| Compound | Symmetry | Functional | Remark | Result |
|---|---|---|---|---|
| KMgNaTe2 | I-4m2 | vdW-DF3-opt1 | - | directionally averaged hole effective mass (harmonic mean) 0.691 m_0; stiffness matrix element C11 38.14 GPa; stiffness matrix element C12 8.90 GPa; stiffness matrix element C13 8.51 GPa; stiffness matrix element C33 35.76 GPa |
| Ba6SSe3Te2 | C2/m | TM | - | directionally averaged hole effective mass (harmonic mean) 0.498 m_0; enthalpy of mixing ΔH_mix from the P4/mmm end members Ba2SeTe and Ba2SeS 0.363 meV atom⁻¹ |
| TlInPbBr2I2 | Cm | DFT-PBEsol | doubtful | directionally averaged hole effective mass (harmonic mean) 0.798 m_0 |
| HgMg3Mn2Te6 | P3m1 | LDA+U | not the ground state | directionally averaged hole effective mass (harmonic mean) 0.266 m_0; max. atomic spin moment m_s 4.559 μ_B |
| Ba4BrSbTe2 | I4/mmm | DFT (r2SCAN) | - | directionally averaged hole effective mass (harmonic mean) 0.424 m_0 |
| BeBr2ClCs | Cmc21 | PBEsol+D3(BJ) | doubtful | directionally averaged hole effective mass (harmonic mean) 1.754 m_0 |
| AsBr3Cl3MgRb | P1 | DFT (r2SCAN) | doubtful | directionally averaged hole effective mass (harmonic mean) 5.769 m_0 |
| Al2MoO9Sr3 | P-3m1 | DFT (r2SCAN) | - | directionally averaged hole effective mass (harmonic mean) 1.129 m_0 |
| KRhS2 | P-3m1 | DFT (r2SCAN) | - | directionally averaged hole effective mass (harmonic mean) 1.336 m_0 |
| Ag3Cs4CuPo4 | I-42m | DFT-PBEsol | doubtful: the gap is so narrow that the bands may be inverted | directionally averaged hole effective mass (harmonic mean) 0.397 m_0 |
| ScZn2SbO6 | R3 | DFT (LDA) | - | directionally averaged hole effective mass (harmonic mean) 3.667 m_0 |
| Bi3CsMg4 | P4/mmm | rSCAN | - | directionally averaged hole effective mass (harmonic mean) 0.718 m_0 |
| GeHfO8Pb2 | Immm | TASK | - | directionally averaged hole effective mass (harmonic mean) 1.814 m_0 |
| CaSn2Te3 | P-3m1 | TM | - | directionally averaged hole effective mass (harmonic mean) 0.129 m_0 |
| CsRbSe4Y2 | P-6m2 | DFT-PBEsol | - | directionally averaged hole effective mass (harmonic mean) 0.546 m_0; G_Hill 23.23 GPa; Hill-averaged Young's modulus 58.07 GPa; stiffness matrix element C11 68.31 GPa; stiffness matrix element C12 24.01 GPa |
| As3Ge2Mg2P | C2 | DFT (LDA) | - | directionally averaged hole effective mass (harmonic mean) 0.176 m_0; enthalpy of mixing ΔH_mix from the I-42d end members MgGeP2 and MgGeAs2 2.446 meV atom⁻¹ |